Calculated properties

Ag₂CdGeS₄ (No. 121), (100) surface, 8.4 Å slab | HSE06 | calculated band gap: 1.35 eV; vs expt.: bulk Ag2CdGeS4 (orthorhombic): band gap = 2.32 eV
BaSrAl₄S₈ (No. 21) | r2SCAN | bulk modulus K: 38 GPa
1T-calcium iodide, 2D form, 2-layer stack | r2SCAN+D3(BJ) | calculated band gap: 4.27 eV; vs expt.: bulk CaI2 (P-3m1): band gap = 6.0 eV
Zr₃Ti₂Zn, (110) slab, approx. thickness 9 Å, Hf instead of the outermost Ti | PBEsol+DMFT | largest local d moment surviving at long times in the paramagnet: 0.155 Bohr magnetons | largest instantaneous d-electron local moment: 1.622 Bohr magnetons | quasi-particle mass in units of the bare band mass: 1.033
Rh₄Ni₅, (100) slab, approx. thickness: 8 Å, orientation: {110} (parent cubic basis), substitution: Fe for outermost Ni | PBEsol | average nearest-neighbor distance: 2.462 Å | geometric thickness (center to center of the outermost atoms): 6.355 Å | distance from a substituent to the closest unsubstituted atom of the slab: 2.360 Å
Mg₂Rh₂Si (No. 127), (100) surface, 9.1 Å slab | r2SCAN | DOS within ~0.2 eV of EF: 0.515 states/eV per atom
Y2RhNiAl (Imm2) | r2SCAN+rVV10 | ΔHf: -0.73 eV/atom
HfTiGa₂ (No. 123), W_Hf, substituted fraction x = 1/8 | PET-OMAD-S (machine-learned potential) | substitution energy: 1.20 eV
Ge₅Si₄C (No. 8), Siᵢ⁰, 30-atom supercell | r2SCAN | DOS within ~0.4 eV of EF: 0.110 states/eV per atom
InAlAsSb (No. 31), (110) surface, 3.7 Å slab | LDA | VBM depth below vacuum: 5.35 eV
double perovskite Ca₂NiWO₆, (010) surface, 8.3 Å slab | PBEsol | magnetic moment: 0.20 μ_B/atom
RuPd₃Si₃Ge (No. 6) | PBEsol | volume per atom: 14.4 A^3/atom
Mg₄CuGa (No. 15) | r2SCAN | DOS within ~0.4 eV of EF: 0.366 states/eV per atom
GaAlS₃ (No. 155), V_Al⁰, 70-atom supercell | r2SCAN | mean radial shift ⟨Δr⟩ of the defect's first neighbours (negative if inward): 0.047 Å | maximum change in position of a host atom: 0.115 Å
YRhPdIn (No. 216), (110) surface, 9.4 Å slab | r2SCAN+D3(BJ)-ATM+SOC | DOS within ~0.2 eV of EF: 0.511 states/eV per atom
Ti₂TaCo₈Al (No. 25), Zr_Ti (next to 2 Al, 12 Co and 2 Ti), substituted fraction x = 1/4 | PBEsol | substitution energy: -0.14 eV
Sc₄Pt₂AgCu (No. 166), Ag_Cu⁰, 32-atom supercell | PBEsol | DOS within ~0.4 eV of EF: 0.718 states/eV per atom
La₂Cu₂O₅ (No. 8), F_O (5-fold site), substituted fraction x = 1/20 | PBEsol | DOS within ~0.4 eV of EF: 0.396 states/eV per atom | spin polarization near the Fermi level: -17.64 % | total spin moment per cell: 1.763 Bohr magnetons | highest spin magnetic moment among all atomic sites: 0.303 Bohr magnetons
Ga₅P₄Sb (No. 8) | SevenNet-0 (machine-learned potential) | volume per atom: 22.1 A^3/atom
Sc₃CrS₆ (No. 148) | LDA (remark: doubtful: the run may have ended in a false, metastable or unconverged electronic or spin state) | highest spin magnetic moment among all atomic sites: 0.252 Bohr magnetons
Hf₃Ti₃Ge₂Si (No. 189), (101̄0) surface, 18.1 Å slab | vdW-DF3-opt2 (remark: doubtful: it includes the strain energy of another functional's geometry) | surface energy: 2.43 J m-2
In₂Ga₃As₄Sb (No. 119), Asᵢ⁰, 30-atom supercell, elemental reference states | PET-OMAD-S (machine-learned potential) | defect formation enthalpy ΔHf: 1.83 eV
Zn₂Ga₃Al₃ (No. 71) | SevenNet-0 (machine-learned potential) (remark: without LO-TO splitting) | ω_max(Γ): 174 cm⁻¹
VWCr₂ (No. 123), Zr_W, substituted fraction x = 1/8 | PBEsol (remark: doubtful: the average over energy may be far from the value at the Fermi level itself, and can even change the other way) | DOS within ~0.4 eV of EF: 0.698 states/eV per atom
CuSiAsS (No. 160), (112̄0) surface, 9.4 Å slab | PBEsol | EA: 4.90 eV
NbMoN (No. 129), (100) surface, 6.1 Å slab | HISS | DOS within ~0.2 eV of EF: 0.444 states/eV per atom
D019 Ti₃In (No. 194), vanadium substitutional on Ti, substituted fraction x = 1/18 | r2SCAN | a: 5.888 Å | length of lattice vector c: 4.754 Å | mean distance between the dopant and its 12 nearest neighbours: 2.905 Å | lattice volume change on a per-atom basis: -0.976 %
Cu₂CdGeS₂Se₂ (No. 5), Ga_Cd, substituted fraction x = 1/4 | PBEsol | calculated energy gap between occupied and unoccupied states: 0.000 eV
IrRhZn₄Si₂ (No. 187), (112̄0) surface, 8.1 Å slab | LDA (remark: doubtful: the cells may differ in a second way, such as a distortion that only some of them made, so their differences needn't come from the stated change) | WF: 4.83 eV
Mn2FeCo (I-4m2) | PBEsol (remark: doubtful) | second-order elastic constant C12: 183.6 GPa | second-order elastic constant C13: 142.4 GPa | second-order elastic constant C33: 326.9 GPa | second-order elastic constant C44: 205.1 GPa | highest spin magnetic moment among all atomic sites: 1.736 Bohr magnetons | Poisson's ratio (Hill): 0.211
Mg₃La₂Zn₃ (No. 160), (112̄0) surface, 12.5 Å slab | r2SCAN | WF: 3.44 eV
gallium arsenide, Sb_Ga, substituted fraction x = 1/16 | HSE06 (remark: doubtful: it includes the strain energy of another functional's geometry) | substitution energy: 2.90 eV